DFT results

Task: estimate the r2SCAN shifted to the HSE06 gap result for Na4NpO5 (I4/m).
Answer: refractive index at long wavelengths 1.82, electronic permittivity 3.31, refractive index at 589 nm 1.86, birefringence at long wavelengths 0.084, birefringence at 589 nm 0.080 and Abbe number 31

Q: What does r2SCAN shifted to the HSE06 gap give for NaGaAs (No. 12)?
A: The refractive index at long wavelengths is 3.19, the electronic permittivity is 10.2, the refractive index at 589 nm is 3.61, the birefringence at long wavelengths is 0.427, the birefringence at 589 nm is 0.290 and the onset of direct absorption at 1 per μm is 1.02 eV.

Task: estimate the r2SCAN+rVV10 shifted to the HSE06 gap result for TlCu2PdCl8 (No. 2).
Answer: refractive index at long wavelengths 2.76, electronic permittivity 7.63, refractive index at 589 nm 2.48, birefringence at long wavelengths 0.526, birefringence at 589 nm 0.995 and onset of direct absorption at 1 per μm 0.90 eV

Q: What does r2SCAN shifted to the HSE06 gap give for Cu5PS4Cl2 (No. 38)?
A: The refractive index at long wavelengths is 2.64, the electronic permittivity is 6.94, the refractive index at 589 nm is 2.86, the birefringence at long wavelengths is 0.084, the birefringence at 589 nm is 0.166 and the onset of direct absorption at 1 per μm is 2.71 eV.

Q: What does r2SCAN+U shifted to the HSE06 gap give for K3ZnFe2F9 (C2)?
A: The refractive index at long wavelengths is 1.50, the electronic permittivity is 2.25, the refractive index at 589 nm is 1.51, the birefringence at long wavelengths is 0.001, the birefringence at 589 nm is 0.001 and the Abbe number is 71.

Q: What does r2SCAN+rVV10 shifted to the HSE06 gap give for RbLi2OsCl8 (No. 2)?
A: The refractive index at long wavelengths is 2.11, the electronic permittivity is 4.45, the refractive index at 589 nm is 2.29, the birefringence at long wavelengths is 0.099, the birefringence at 589 nm is 1.045 and the onset of direct absorption at 1 per μm is 1.65 eV.

Task: estimate the r2SCAN+rVV10 shifted to the HSE06 gap result for PtSnO4 (C2/m).
Answer: refractive index at long wavelengths 2.29, electronic permittivity 5.26, refractive index at 589 nm 2.38, birefringence at long wavelengths 0.425, birefringence at 589 nm 0.472 and Abbe number 22

Q: What does r2SCAN shifted to the HSE06 gap give for RbLiCu2(SO4)2(OH)·H2O (Cm)?
A: The refractive index at long wavelengths is 2.07, the electronic permittivity is 4.28, the refractive index at 589 nm is 1.59, the birefringence at long wavelengths is 0.997, the birefringence at 589 nm is 0.319 and the onset of direct absorption at 1 per μm is 0.82 eV.

Task: estimate the r2SCAN shifted to the HSE06 gap result for K4V2O5S2 (C2/m).
Answer: refractive index at long wavelengths 1.92, electronic permittivity 3.68, refractive index at 589 nm 2.02, birefringence at long wavelengths 0.280, birefringence at 589 nm 0.395 and Abbe number 9.9

Task: estimate the r2SCAN shifted to the HSE06 gap + spin-orbit coupling result for CsPbI2Cl (No. 123).
Answer: refractive index at long wavelengths 2.37, electronic permittivity 5.64, refractive index at 589 nm 2.69, birefringence at long wavelengths 0.438, birefringence at 589 nm 0.694 and onset of direct absorption at 1 per μm 0.88 eV

Q: What does r2SCAN shifted to the HSE06 gap give for HgZnO2 (No. 33)?
A: The refractive index at long wavelengths is 2.05, the electronic permittivity is 4.20, the refractive index at 589 nm is 2.14, the birefringence at long wavelengths is 0.316, the birefringence at 589 nm is 0.363 and the Abbe number is 12.

Q: What does r2SCAN+U shifted to the HSE06 gap give for La4CoO8 (No. 65)?
A: The refractive index at long wavelengths is 2.25, the electronic permittivity is 5.08, the refractive index at 589 nm is 2.37, the birefringence at long wavelengths is 0.084, the birefringence at 589 nm is 0.108 and the onset of direct absorption at 1 per μm is 2.66 eV.

Q: What does r2SCAN+rVV10 shifted to the HSE06 gap give for K3Sm2AcTe6 (No. 12)?
A: The refractive index at long wavelengths is 2.45, the electronic permittivity is 6.00, the refractive index at 589 nm is 2.73, the birefringence at long wavelengths is 0.155, the birefringence at 589 nm is 0.268 and the onset of direct absorption at 1 per μm is 2.74 eV.

Task: estimate the r2SCAN shifted to the HSE06 gap result for MgInCrS4 (No. 74).
Answer: refractive index at long wavelengths 2.49, electronic permittivity 6.20, refractive index at 589 nm 2.67, birefringence at long wavelengths 0.062, birefringence at 589 nm 0.086 and onset of direct absorption at 1 per μm 2.86 eV

Q: What does r2SCAN+U shifted to the HSE06 gap give for W3O8 (No. 13)?
A: The refractive index at long wavelengths is 2.57, the electronic permittivity is 6.61, the refractive index at 589 nm is 2.62, the birefringence at long wavelengths is 0.388, the birefringence at 589 nm is 0.175 and the onset of direct absorption at 1 per μm is 1.24 eV.

Q: What does r2SCAN shifted to the HSE06 gap give for ZnGa2Se4 (No. 111)?
A: The refractive index at long wavelengths is 2.58, the electronic permittivity is 6.67, the refractive index at 589 nm is 2.82, the birefringence at long wavelengths is 0.022, the birefringence at 589 nm is 0.008 and the onset of direct absorption at 1 per μm is 2.24 eV.

Q: What does r2SCAN shifted to the HSE06 gap give for orthorhombic BaSi2 (No. 62)?
A: The refractive index at long wavelengths is 3.39, the electronic permittivity is 11.5, the refractive index at 589 nm is 4.21, the birefringence at long wavelengths is 0.042, the birefringence at 589 nm is 0.736 and the onset of direct absorption at 1 per μm is 1.43 eV.

Q: What does r2SCAN+rVV10 shifted to the HSE06 gap give for Cs2PuI6 (No. 225)?
A: The refractive index at long wavelengths is 2.16, the electronic permittivity is 4.68, the refractive index at 589 nm is 2.09, the onset of direct absorption at 1 per μm is 1.45 eV, the calculated onset above band gap is 0.11 eV and the onset of direct absorption at 10 per μm is 1.75 eV.

Task: estimate the r2SCAN+rVV10 shifted to the HSE06 gap result for KBeGaBr4 (No. 11).
Answer: refractive index at long wavelengths 1.91, electronic permittivity 3.64, refractive index at 589 nm 1.96, birefringence at long wavelengths 0.035, birefringence at 589 nm 0.041 and Abbe number 23

Task: estimate the r2SCAN shifted to the HSE06 gap result for K4Ge9O20 (No. 88).
Answer: refractive index at long wavelengths 1.67, electronic permittivity 2.79, refractive index at 589 nm 1.69, birefringence at long wavelengths 0.005, birefringence at 589 nm 0.005 and Abbe number 53

Task: estimate the r2SCAN shifted to the HSE06 gap result for Cs4KLiGa2F12 (No. 166).
Answer: refractive index at long wavelengths 1.48, electronic permittivity 2.20, refractive index at 589 nm 1.49, birefringence at long wavelengths 0.001, birefringence at 589 nm 0.001 and Abbe number 95

Task: estimate the r2SCAN+U shifted to the HSE06 gap result for Tl3Mg2VF9 (No. 164).
Answer: refractive index at long wavelengths 1.78, electronic permittivity 3.17, refractive index at 589 nm 1.81, birefringence at long wavelengths 0.002, birefringence at 589 nm 0.002 and Abbe number 34

Q: What does r2SCAN shifted to the HSE06 gap give for double perovskite Sr2MgWO6 (No. 87)?
A: The refractive index at long wavelengths is 2.04, the electronic permittivity is 4.17, the refractive index at 589 nm is 2.10, the birefringence at long wavelengths is 0.007, the birefringence at 589 nm is 0.007 and the Abbe number is 26.

Q: What does r2SCAN shifted to the HSE06 gap give for Ba2InV3O11 (No. 14)?
A: The refractive index at long wavelengths is 1.99, the electronic permittivity is 3.97, the refractive index at 589 nm is 2.04, the birefringence at long wavelengths is 0.027, the birefringence at 589 nm is 0.027 and the Abbe number is 27.

Task: estimate the r2SCAN+rVV10 shifted to the HSE06 gap result for Sr4PbTe5 (No. 139).
Answer: refractive index at long wavelengths 2.76, electronic permittivity 7.62, refractive index at 589 nm 3.72, birefringence at long wavelengths 0.241, birefringence at 589 nm 1.218 and onset of direct absorption at 1 per μm 1.87 eV

Task: estimate the r2SCAN shifted to the HSE06 gap result for α-Li5GaO4.
Answer: refractive index at long wavelengths 1.66, electronic permittivity 2.75, refractive index at 589 nm 1.68, birefringence at long wavelengths 0.015, birefringence at 589 nm 0.016 and Abbe number 46

Task: estimate the r2SCAN shifted to the HSE06 gap result for LiBeF3 (C2/c).
Answer: refractive index at long wavelengths 1.37, electronic permittivity 1.87, refractive index at 589 nm 1.37, birefringence at long wavelengths 0.004, birefringence at 589 nm 0.004 and Abbe number 150
Experiment gives LiBeF3 (phase not stated) a refractive index of 1.35.

Task: estimate the r2SCAN+rVV10 shifted to the HSE06 gap result for RbTl3Ce2S6 (No. 12).
Answer: refractive index at long wavelengths 2.69, electronic permittivity 7.25, refractive index at 589 nm 2.77, birefringence at long wavelengths 0.351, birefringence at 589 nm 0.158 and onset of direct absorption at 1 per μm 1.51 eV

Q: What does r2SCAN+rVV10 shifted to the HSE06 gap give for InSnCl3 (No. 148)?
A: The refractive index at long wavelengths is 2.13, the electronic permittivity is 4.55, the refractive index at 589 nm is 2.25, the birefringence at long wavelengths is 0.086, the birefringence at 589 nm is 0.136 and the Abbe number is 12.

Q: What does r2SCAN+rVV10 shifted to the HSE06 gap give for Cs3HoEr2Te6 (No. 12)?
A: The refractive index at long wavelengths is 2.47, the electronic permittivity is 6.10, the refractive index at 589 nm is 2.74, the birefringence at long wavelengths is 0.102, the birefringence at 589 nm is 0.187 and the onset of direct absorption at 1 per μm is 2.86 eV.

Q: What does r2SCAN+rVV10 shifted to the HSE06 gap give for C7H8O2S2 (No. 14)?
A: The refractive index at long wavelengths is 1.85, the electronic permittivity is 3.43, the refractive index at 589 nm is 1.91, the birefringence at long wavelengths is 0.131, the birefringence at 589 nm is 0.172 and the Abbe number is 20.

Q: What does r2SCAN shifted to the HSE06 gap give for BaYb2Si3O10 (No. 11)?
A: The refractive index at long wavelengths is 1.65, the electronic permittivity is 2.72, the refractive index at 589 nm is 1.66, the birefringence at long wavelengths is 0.025, the birefringence at 589 nm is 0.027 and the Abbe number is 82.